Computed values

ZnMg2O3 in Immm, uniaxial strain ∥ [001]: +1.6% by r2SCAN -> longest distance from Mg to its first shell of neighbours 2.123 Å, mean transverse strain -0.352 %
Ir3Mg in Imm2, under biaxial strain of -2.25% in the (001) plane by r2SCAN -> longest distance from Mg to its first shell of neighbours 2.831 Å, strain normal to the (001) plane 1.807 %
MgMnPt2 in Pmmm, +1.5% uniaxial strain along [110] by r2SCAN -> longest distance from Mg to its first shell of neighbours 2.981 Å, mean transverse strain -0.506 %
Be2MgSeS2 in Cc, uniaxial strain ∥ [001]: +2.4% by HSE06 -> longest distance from Mg to its first shell of neighbours 2.531 Å, mean transverse strain -0.579 %
wurtzite-derived Mg2PN3, under biaxial strain of -1% in the (100) plane by r2SCAN -> longest distance from Mg to its first shell of neighbours 2.136 Å, strain normal to the (100) plane 0.704 %
Mg5CaSe6 in C2/m, pressurized to 2 GPa by r2SCAN -> longest distance from Mg to its first shell of neighbours 2.770 Å, change in volume -2.944 %
Mg5S3Se2 in Cm, under biaxial strain of +2.4% in the (001) plane by r2SCAN -> longest distance from Mg to its first shell of neighbours 2.598 Å, strain normal to the (001) plane -2.944 %
ZnMg3O4 in Pmmm, pressurized to 16 GPa by r2SCAN -> longest distance from Mg to its first shell of neighbours 2.057 Å, change in volume -7.434 %